Computed values

According to r²SCAN+rVV10, the (101) surface of Sc5Si3 in I4/mcm (9.5 Å film) has a density of states within about 0.2 eV of the Fermi energy of 0.921 states/eV per atom.